First-principles data

| crystal | space group | system | functional | result |
|---|---|---|---|---|
| (101) MgZrAg surface | P4/nmm | film 12.6 angstroms in thickness | DFT (PBEsol) | work function 3.49 eV |
| Cd₂Hg₂ZnSe₅ | Cm | - | MACE-MPA-0 (machine-learned potential) | cell volume per atom 29.1 Å3/atom |
| (110) TiVRuSn surface | F-43m | film 8.9 angstroms in thickness | MACE-MPA-0 (machine-learned potential) | γ_surf 1.73 J m⁻² |
| Ni3Sn | Pmmn | - | r2SCAN meta-GGA | theoretical density 9.733 g/cm³; mean NN distance 2.533 angstrom; lattice parameter along the a axis 4.229 angstrom; cell length b 5.289 angstrom; lattice parameter c 4.496 angstrom; average distance from Ni to its 12 nearest neighbors 2.608 angstrom |